Compound  Symmetry  Theory  Remark  Maximum zone-center phonon frequency (no LO-TO splitting) [cm-1]
Cd2Hg4SOTe4  C2  r2SCAN meta-GGA  without LO-TO splitting  390